First-principles data

compound, space group, case, method, remark, electron band mass [m₀], experiment
Sc2SSe2, Immm, -, TASK, -, 0.53, -
LiAl2TaO6, R-3, -, DFT-PBEsol, -, 1.50, -
LuInCr2O8, P-3m1, -, DFT-PBEsol, -, 1.24, -
La2Zr2O7, Fd-3m, "(001)-plane biaxial strain: +2%, cell clamped out of plane", DFT-HSE06, -, 0.81, -
Cd5BeS3Te3, Cm, -1.2% equibiaxial strain in (001), DFT-r2SCAN, -, 0.15, -
CHF3, P6_3, P = 8 GPa, rVV10, doubtful: two programs disagree under rVV10, 3.10, -
Cu4I3Cl, P-43m, -0.5% biaxial strain in the (001) plane, DFT-r2SCAN, -, 0.21, -
CsICl6, R-3, "(0001)-plane biaxial strain: -4.5%, cell clamped out of plane", DFT-r2SCAN, -, 1.25, -
AlNbO4, P2_12_12, -, DFT-r2SCAN, -, 1.33, -
SrSn2Te3, P-3m1, -, OFR2, -, 0.19, -
C5H6N2O5, P-1, -, rVV10, doubtful, 6.21, -
InGa5BP7, R3m, -, AK13, doubtful: the gap is so narrow that the bands may be inverted, 0.24, -
Sn3Si2GeN8, Cm, at 2.5 GPa, DFT-r2SCAN, -, 0.26, -
ordered Cd0.5Hg0.5S, P2_1/m, -, DFT-HSE06, -, 0.20, -
Li2CdSiSe3Te, Cm, -, DFT-PBEsol, -, 0.18, -
Ca2AsI, P3m1, +2.25% [0001]/[1-100] shear strain, DFT-r2SCAN, doubtful, 0.76, -
CaNa2I4, C2/m, -, DFT-PBEsol, doubtful, 0.77, -
GaSe2, P1, -, DFT-r2SCAN, -, 0.24, -
N-Nb2O5, -, "(001)-plane biaxial strain: -3.6%, cell clamped out of plane", r2SCAN+rVV10, -, 0.83, unstrained Nb2O5 (phase not stated): electron mass = 3 m_e (density-of-states)
baddeleyite-type TiO2, P21/c, -, DFT-HSE06, doubtful, 2.08, "TiO2 (anatase, I41/amd): electron mass = 1 m_e (approximate)"
LiScO2, R-3m, -, mTASK, -, 1.49, -
RaAgSF, P4/nmm, -1.5% uniaxial deformation along [001], mBJ, -, 0.42, -
Li2SiSe3, Cc, -, DFT-HSE06, doubtful, 0.98, -
YAlO3, Pnma, -, LAK, -, 1.73, -